- C27H41NO8S [#1]: r2SCAN+rVV10 shifted to the HSE06 gap photon energy at which the direct absorption coefficient reaches 1 μm⁻¹ 4.48 eV, computed offset of the absorption onset above the band gap 0.00 eV, photon energy at which the direct absorption coefficient reaches 10 μm⁻¹ 4.48 eV, coefficient of direct absorption for 589 nm light 0.00 per μm, photovoltaic efficiency limit of a 0.5 μm film from direct optical transitions 0.0 %
- CaAl12Si4O27 [#147]: r2SCAN shifted to the HSE06 gap photon energy at which the direct absorption coefficient reaches 1 μm⁻¹ 7.73 eV, computed offset of the absorption onset above the band gap 0.22 eV, photon energy at which the direct absorption coefficient reaches 10 μm⁻¹ 8.75 eV, coefficient of direct absorption for 589 nm light 0.00 per μm, photovoltaic efficiency limit of a 0.5 μm film from direct optical transitions 0.0 %
- CaB2S4 [#66]: r2SCAN shifted to the HSE06 gap photon energy at which the direct absorption coefficient reaches 1 μm⁻¹ 4.61 eV, computed offset of the absorption onset above the band gap 1.35 eV, photon energy at which the direct absorption coefficient reaches 10 μm⁻¹ 5.01 eV, coefficient of direct absorption for 589 nm light 0.00 per μm, photovoltaic efficiency limit of a 0.5 μm film from direct optical transitions 0.0 %
- NaYGe2Br8 [#2]: r2SCAN+rVV10 shifted to the HSE06 gap photon energy at which the direct absorption coefficient reaches 1 μm⁻¹ 3.55 eV, computed offset of the absorption onset above the band gap 0.00 eV, photon energy at which the direct absorption coefficient reaches 10 μm⁻¹ 3.83 eV, coefficient of direct absorption for 589 nm light 0.00 per μm, photovoltaic efficiency limit of a 0.5 μm film from direct optical transitions 1.0 %
- ZnTe6O13 [#148]: r2SCAN shifted to the HSE06 gap photon energy at which the direct absorption coefficient reaches 1 μm⁻¹ 4.33 eV, computed offset of the absorption onset above the band gap 0.06 eV, photon energy at which the direct absorption coefficient reaches 10 μm⁻¹ 4.40 eV, coefficient of direct absorption for 589 nm light 0.00 per μm, photovoltaic efficiency limit of a 0.5 μm film from direct optical transitions 0.0 %
- SrWO4 [Cmc21]: r2SCAN shifted to the HSE06 gap photon energy at which the direct absorption coefficient reaches 1 μm⁻¹ 4.21 eV, computed offset of the absorption onset above the band gap 0.46 eV, photon energy at which the direct absorption coefficient reaches 10 μm⁻¹ 4.64 eV, coefficient of direct absorption for 589 nm light 0.00 per μm, photovoltaic efficiency limit of a 0.5 μm film from direct optical transitions 0.0 %
- C24H28N2O6 [P-1]: r2SCAN+rVV10 shifted to the HSE06 gap photon energy at which the direct absorption coefficient reaches 1 μm⁻¹ 3.61 eV, computed offset of the absorption onset above the band gap 0.05 eV, photon energy at which the direct absorption coefficient reaches 10 μm⁻¹ 4.52 eV, coefficient of direct absorption for 589 nm light 0.00 per μm, photovoltaic efficiency limit of a 0.5 μm film from direct optical transitions 0.5 %
- BaSrGa4O8 [P-31m]: r2SCAN shifted to the HSE06 gap photon energy at which the direct absorption coefficient reaches 1 μm⁻¹ 4.66 eV, computed offset of the absorption onset above the band gap 0.07 eV, photon energy at which the direct absorption coefficient reaches 10 μm⁻¹ 5.60 eV, coefficient of direct absorption for 589 nm light 0.00 per μm, photovoltaic efficiency limit of a 0.5 μm film from direct optical transitions 0.0 %
- VSb(SeO3)4 [#14]: r2SCAN shifted to the HSE06 gap photon energy at which the direct absorption coefficient reaches 1 μm⁻¹ 3.01 eV, computed offset of the absorption onset above the band gap 0.15 eV, photon energy at which the direct absorption coefficient reaches 10 μm⁻¹ 5.58 eV, coefficient of direct absorption for 589 nm light 0.00 per μm, photovoltaic efficiency limit of a 0.5 μm film from direct optical transitions 3.6 %
- NaCoFeF6 [P-31c]: r2SCAN+U shifted to the HSE06 gap photon energy at which the direct absorption coefficient reaches 1 μm⁻¹ 3.29 eV, computed offset of the absorption onset above the band gap 0.02 eV, photon energy at which the direct absorption coefficient reaches 10 μm⁻¹ 5.74 eV, coefficient of direct absorption for 589 nm light 0.00 per μm, photovoltaic efficiency limit of a 0.5 μm film from direct optical transitions 0.8 %
- PbCdOS [#186]: r2SCAN shifted to the HSE06 gap photon energy at which the direct absorption coefficient reaches 1 μm⁻¹ 2.86 eV, computed offset of the absorption onset above the band gap 0.14 eV, photon energy at which the direct absorption coefficient reaches 10 μm⁻¹ 3.22 eV, coefficient of direct absorption for 589 nm light 0.00 per μm, photovoltaic efficiency limit of a 0.5 μm film from direct optical transitions 5.8 %
- C3H5N5 [P21/c]: r2SCAN+rVV10 shifted to the HSE06 gap photon energy at which the direct absorption coefficient reaches 1 μm⁻¹ 4.93 eV, computed offset of the absorption onset above the band gap 0.00 eV, photon energy at which the direct absorption coefficient reaches 10 μm⁻¹ 4.96 eV, coefficient of direct absorption for 589 nm light 0.00 per μm, photovoltaic efficiency limit of a 0.5 μm film from direct optical transitions 0.0 %